Simulation summary

According to MACE-MPA-0 (machine-learned potential), InSn in P4/mmm, no. 123 (at 1 GPa) (remark: doubtful: it relaxed to a cell whose proportions differ from the given one's by over 8%) has a frequency of the lowest Γ-point optical mode (negative values denote imaginary frequencies) of 34.08 1/cm.
According to DFT-PBEsol, ordered K3CuI0.5Br1.5 in C2, no. 5 has a frequency of the lowest Γ-point optical mode (negative values denote imaginary frequencies) of 41.78 1/cm, an average ε_∞ of 3.394 and an isotropically averaged refractive index n(λ → ∞) of 1.842.